Computed values

Hf4Pt2NiPdGe4 (space group Cm) by DFT (PBEsol) → formation energy from the elements -0.87 eV/atom
Co4PtNi4 (space group I4/mmm) by DFT (PBEsol) → formation energy from the elements -0.04 eV/atom
TiPt4S3Se7 (space group Cm) by r²SCAN+D3(BJ) → formation energy from the elements -0.62 eV/atom
orthorhombic ordered In0.75Al0.25Sb0.25P0.5As0.25 (space group Ima2) by PET-OMAD-S+D3(BJ) (machine-learned potential) → formation energy from the elements -0.12 eV/atom
hexagonal Al3Ca3IrSi2 (space group P-62m) by rev-vdW-DF2 (remark: doubtful: it includes the strain energy of another functional's geometry) → formation energy from the elements -0.57 eV/atom
monoclinic ordered Zr0.5Ti0.5MoC2 (space group C2/m) by DFT-LDA (remark: doubtful: it includes the strain energy of another functional's geometry) → formation energy from the elements -0.47 eV/atom
monoclinic BaS6SnSr4 (space group C2/m) by r2SCAN meta-GGA → formation energy from the elements -2.09 eV/atom
monoclinic CCsF3O (space group P21/c) by DFT-LDA (remark: doubtful: it includes the strain energy of another functional's geometry) → formation energy from the elements -2.20 eV/atom
Ti3Pt2NiGe3 (space group Imm2) by TM (remark: doubtful: it includes the strain energy of another functional's geometry) → formation energy from the elements -0.77 eV/atom
tetragonal AuCu2Zn (space group I-4m2) by optB88-vdW (remark: doubtful: it includes the strain energy of another functional's geometry) → formation energy from the elements -0.11 eV/atom
monoclinic Au6Bi3In2Sb (space group Pm) by GAM (remark: doubtful: it includes the strain energy of another functional's geometry) → formation energy from the elements 0.08 eV/atom
trigonal ordered Ba0.5Sr0.5AgZn (space group P-3m1) by r²SCAN+SOC (remark: doubtful: it includes the strain energy of another functional's geometry) → formation energy from the elements -0.26 eV/atom
monoclinic NbSe6Ti2 (space group C2/m) by MS-PBEl (remark: doubtful: it includes the strain energy of another functional's geometry) → formation energy from the elements -1.00 eV/atom
tetragonal InZnZr2 (space group P4/mmm) by DFT (PBEsol) → formation energy from the elements -0.33 eV/atom
rhombohedral ordered Sc0.375In0.25Al0.375N (space group R3m) by rMS-RPBEl (remark: doubtful: it includes the strain energy of another functional's geometry) → formation energy from the elements -0.88 eV/atom
trigonal Ba3Nb4O15Sr2 (space group P3m1) by N12 (remark: doubtful: it includes the strain energy of another functional's geometry) → formation energy from the elements -2.89 eV/atom
monoclinic AgNi4PtRh3 (space group Cm) by r²SCAN+rVV10 (remark: doubtful: it includes the strain energy of another functional's geometry) → formation energy from the elements 0.10 eV/atom
WNi4 (space group I4/m) by r2SCAN meta-GGA → formation energy from the elements -0.06 eV/atom
spinel MgGa2O4 (space group Fd-3m) by r2SCAN meta-GGA → formation energy from the elements -2.41 eV/atom
monoclinic Ba2In2O5 (space group C2/m) by optB86b-vdW (remark: doubtful: it includes the strain energy of another functional's geometry) → formation energy from the elements -2.22 eV/atom
monoclinic Ag3BaSb2 (space group C2/m) by mBEEF (remark: doubtful: it includes the strain energy of another functional's geometry) → formation energy from the elements -0.49 eV/atom
monoclinic Bi2SbScTe6 (space group Pm), sheet, 1 layer thick by DFT-LDA (remark: doubtful: it includes the strain energy of another functional's geometry) → formation energy from the elements -0.37 eV/atom
KPtO6I (space group P312) by MACE-MPA-0 (machine-learned potential) → formation energy from the elements -0.90 eV/atom
hexagonal AlNTi2 (space group P63/mmc) by HSE06 hybrid DFT (remark: doubtful: it includes the strain energy of another functional's geometry) → formation energy from the elements -1.27 eV/atom